Computed values

CH<sub>3</sub>* on PhEt-covered Ru(10-15) (1.8 PhEt nm⁻²), 1.69 nm² cell, PhEt: ethylbenzene | r²SCAN+rVV10//rev-vdW-DF2 (remark: the same calculation in rev-vdW-DF2 missed its lab check on clean surfaces) | surface binding energy of the adsorbate, E<sub>b</sub> (negative if bound): -2.43 eV
wurtzite GaN with Mg on 12.5% of the cation sites and W on 4.17% of the cation sites, stress-free, one quasi-random Ga40Mg6W2N48 cell, single domain | HSE06 (remark: the same calculation in r2SCAN+rVV10 missed its lab check) | d33 piezoelectric coefficient: 3.7 pm/V | d31 piezoelectric coefficient: -1.7 pm/V | d15 piezoelectric coefficient: -2.7 pm/V | piezoelectric strain coefficient d33,f of a laterally clamped film, along c: 2.76 pm/V
gaseous V(NEtMe)3, name: tris(ethylmethylamido)vanadium | G0W0@ωB97X-D3(BJ)//ωB97X-D3(BJ) (remark: not checked against measurements) | binding energy of the occupied level numbered 25 from the HOMO, degenerate sets counted once: 23.7 eV | binding energy of the occupied level numbered 26 from the HOMO, degenerate sets counted once: 26.8 eV
ZnO, nickel on the zinc site (Ni<sub>Zn</sub>), spin magnetic moments of 3 and 2 μB in charge states +1 and 0, respectively | DD-r²SCAN (remark: such barriers missed their lab check, and real ones can be far lower) | Marcus activation energy for electron capture by the defect in charge state +1: 0.29 eV | Marcus barrier for hole capture in charge state 0: 0.02 eV
Mo<sub>2</sub>C in #60, interstitial platinum atom (Pt<sub>i</sub>) | RPBE on r²SCAN geometries (remark: not checked against measurements; a lower, disordered structure isn't counted) | dissolution energy of Pt, referenced to bulk Pt: 5.41 eV
HfC in #225, rhenium on the hafnium site (Re<sub>Hf</sub>) | optB86b-vdW on r²SCAN geometries (remark: not checked against measurements) | Re impurity formation energy, referenced to bulk Re and bulk Hf: 3.13 eV
α-Al2O3 in R-3c, Cl on O's site next to Cl on O's site, charge +1, spin 1/2, about C1 symmetry, nucleus: Al with 6 O at 1.93 to 2.01 Å, 2.63 Å from the atom with the most spin | PBEsol on HSE06 geometries (remark: this charge is never the stable one) | ²⁷Al quadrupolar coupling constant: -3.20 MHz | spin-up minus spin-down electron count in the atom's Voronoi cell: 0.137 electrons
breaking of the zinc–oxygen bond by aqueous OH⁻ in the Zn(OH)(H<sub>2</sub>O)<sub>2</sub>–OSn(OH)<sub>3</sub> cluster model of indium, gallium, zinc or tin oxide (for example IGZO or ITO), 3 additional explicit water molecules, 1 M etchant, hydrolysis | B3LYP-D4/C-PCM (remark: this method missed its lab check; the metal has fewer neighbors than in many solids, so may react far more easily than its film; the metal may hold too few waters; ωB97M-V's barriers on metals are below measured ones; forms with a further bridge, which can be much lower, were left out) | Gibbs energy change at 25 °C on going from the structure at the foot of the ωB97M-V barrier to the one at its top: 45.8 kJ mol⁻¹